compound, space group, system, method, result
Ta₂HgLiO₆, "R-3, no. 148", -, the Bethe-Salpeter equation (on r2SCAN's bands), Eb^BSE (lowest singlet exciton) 0.564 eV; splitting between the lowest singlet and the first non-dark singlet 0.000 meV; energy of the lowest singlet exciton relative to the lowest triplet 1165.4 meV
CoThH₅, "R32, no. 155", -, DFT-r2SCAN, magnetization M 0.00 μB/atom
NbLi₂SbO₆, "P-1, no. 2", -, DFT-r2SCAN, E_form -2.29 eV/atom
Ti5ZnSb3, P63/mcm, -, DFT-r2SCAN, magnetization M 0.00 μB/atom
BeAu₃Sr, "P4mm, no. 99", -, isotropic Eliashberg theory in PBEsol, isotropic Eliashberg Tc 0.7 K
Rb2LiFeF6, Fm-3m, -, r2SCAN+U, magnetization M 0.00 μB/atom
PdCa, "Cmcm, no. 63", -, DFT-r2SCAN, E_form -0.67 eV/atom
AsPSe₃, "P3, no. 143", -, "an independent-particle absorption spectrum (r2SCAN+rVV10, shifted to HSE06's gap)", theoretical maximum solar cell efficiency for a film 50 nm thick 25.1 %; birefringence at a wavelength of 589 nm 0.859; 589 nm refractive index 5.34; computed absorption onset offset E_onset − Eg 0.06 eV
Li₂NaPS₄, "I-42m, no. 121", temperature: 300, "Boltzmann equation in PET-MAD, on a structure that the potential relaxed and DFT didn't", "ratio of coherences' conductivity κC to total lattice thermal conductivity at room temperature (Boltzmann equation, machine-learned force field) 24 %; τ_4ph⁻¹/τ_tot⁻¹ for heat-carrying phonons at room temperature (machine-learned potential, Boltzmann equation) 35 %; thermal-conductivity-weighted median phonon mean free path at room temperature from the BTE with a machine-learning interatomic potential 2.7 nm"
Tl₂Si₂O₇, "C2/m, no. 12", -, "a calculation of effective masses (r2SCAN on HSE06's structure, without spin-orbit coupling)", hole effective mass in the lightest direction 0.99 m₀; maximum eigenvalue of the hole effective-mass tensor 6.61 m₀; separation ΔE between the top valence band and the next lower band at the hole band edge 0.36 eV; minimum CB to CB+1 separation ΔE_min around the CBM 2.76 eV; minimum energy spacing between the highest and second-highest valence bands near the band edge 0.26 eV
NiW₃Ti₂, "P4/mmm, no. 123", -, DFT-r2SCAN, E_form -0.14 eV/atom
TlNbV2O8, Pc, -, DFT-r2SCAN, density 4.50 g/cm³; energy relative to competing phases 60 meV atom⁻¹; cohesive energy 5.80 eV/atom